First-principles data

| crystal | space group | system | method | result |
|---|---|---|---|---|
| orthorhombic FrLi2As (francium lithium arsenide) | Pmmn | (010) face, 7.0 Å thick layer | r2SCAN+D3(BJ)+SOC | calculated energy band gap 0.99 eV |
| rhombohedral intermetallic IrRh2Ni2Al5 | R3m | (11-20) face, 4.2 Å thick layer | r²SCAN | D(E) averaged from about 0.2 eV below to about 0.2 eV above E_F 0.506 states/eV per atom |
| Ti8Ta | I4/mmm | - | EAM (force field) | bulk modulus B 102 GPa |
| monoclinic CaAl2O4 (calcium aluminum oxide) | P21/m | point defect Rh_Ca, 1 of 4 replaced | r²SCAN | net spin magnetic moment per cell 3 μB; maximum site-projected spin moment 2.284 μB |